Calculated properties

According to r2SCAN on HSE06 geometries, interstitial tantalum (Ta<sub>i</sub>) in β-trisilicon tetranitride in P6<sub>3</sub>/m (charge +1, spin 1, about S6 symmetry, nucleus: N with 3 Si at 1.73 to 1.74 Å, 3.29 Å from the atom with the most spin, mean of 6 alike) (remark: in a test radical the isotropic part was over 25% off the all-electron value) has an a<sub>iso</sub>(¹⁴N) of 2.17 MHz and a ¹⁴N dipolar HFCC A<sub>dip</sub> (A∥ = A<sub>iso</sub> + 2A_dip) of 0.54 MHz. At the r2SCAN on HSE06 geometries level, a silicon vacancy defect (Vac<sub>Si</sub>) in sinoite (disilicon dinitride oxide) (charge +1, spin 1/2, about C1 symmetry, nucleus: N with 3 Si at 1.72 to 1.74 Å, 2.48 Å from the atom with the most spin) (remark: the state is in doubt; in a test radical the isotropic part was over 25% off the all-electron value) shows an a<sub>iso</sub>(¹⁴N) of 16.3 MHz and a ¹⁴N dipolar HFCC A<sub>dip</sub> (A∥ = A<sub>iso</sub> + 2A_dip) of 12.3 MHz. At the DD-PBE0 on HSE06 geometries level, a vacancy of N in wurtzite GaN in P63mc (charge 0, spin 1/2, about Cs symmetry, nucleus: N with 4 Ga at 1.94 to 1.95 Å, 1.95 Å from the atom with the most spin) shows an a<sub>iso</sub>(¹⁴N) of 30.6 MHz, a ¹⁴N dipolar HFCC A<sub>dip</sub> (A∥ = A<sub>iso</sub> + 2A_dip) of 2.92 MHz, a ¹⁴N nuclear quadrupole coupling constant of 0.17 MHz and a spin density integrated over the atom's Voronoi cell of 0.067 electrons. At the DD-PBE0 on HSE06 geometries level, a pair made of an aluminum vacancy defect and boron on the aluminum site (Vac<sub>Al</sub>–B<sub>Al</sub>) in AlN (aluminium nitride) (charge -2, spin 1/2, about C1 symmetry, nucleus: N with 1 B at 1.59 Å and 2 Al at 1.94 to 1.95 Å, with the most spin) shows an a<sub>iso</sub>(¹⁴N) of 30.6 MHz, a ¹⁴N dipolar HFCC A<sub>dip</sub> (A∥ = A<sub>iso</sub> + 2A_dip) of 38.6 MHz, a ¹⁴N nuclear quadrupole coupling constant of 4.64 MHz and a spin density integrated over the atom's Voronoi cell of 0.826 electrons. According to PBEsol on HSE06 geometries, nitrogen on the oxygen site (N<sub>O</sub>) in ZnO (zinc monoxide) (charge +2, spin 1/2, about Cs symmetry, nucleus: N with 1 O at 1.36 Å and 3 Zn at 1.93 to 2.13 Å, part of the defect and with the most spin) (remark: this charge is never the stable one) has an a<sub>iso</sub>(¹⁴N) of 13.3 MHz, a ¹⁴N dipolar HFCC A<sub>dip</sub> (A∥ = A<sub>iso</sub> + 2A_dip) of 23.2 MHz, a ¹⁴N nuclear quadrupole coupling constant of -4.71 MHz and a spin density integrated over the atom's Voronoi cell of 0.447 electrons. According to DFT-HSE06, a pair made of a nitrogen vacancy defect and a boron vacancy defect (Vac<sub>N</sub>–Vac<sub>B</sub>) in BN (boron nitride) in F-43m (charge +1, spin 1/2, about Cs symmetry, nucleus: N with 3 B at 1.47 to 1.50 Å, 2.74 Å from the atom with the most spin, mean of 2 alike) has an a<sub>iso</sub>(¹⁴N) of 12.8 MHz, a ¹⁴N dipolar HFCC A<sub>dip</sub> (A∥ = A<sub>iso</sub> + 2A_dip) of 5.23 MHz, a ¹⁴N nuclear quadrupole coupling constant of -2.21 MHz, a quadrupole asymmetry parameter of 0.06, a spin density integrated over the atom's Voronoi cell of 0.093 electrons and a s-orbital spin population in the atom's PAW sphere of 0.006 electrons. At the DFT-HSE06 level, nitrogen on the oxygen site (N<sub>O</sub>) in MgO (magnesium monoxide) (charge +1, spin 1, about D3d symmetry, nucleus: N with 6 Mg at 2.22 Å, part of the defect and with the most spin) shows an a<sub>iso</sub>(¹⁴N) of 9.46 MHz, a ¹⁴N dipolar HFCC A<sub>dip</sub> (A∥ = A<sub>iso</sub> + 2A_dip) of -18.8 MHz, a ¹⁴N nuclear quadrupole coupling constant of -7.28 MHz, a quadrupole asymmetry parameter of 0.00, a spin density integrated over the atom's Voronoi cell of 1.524 electrons and a s-orbital spin population in the atom's PAW sphere of 0.028 electrons.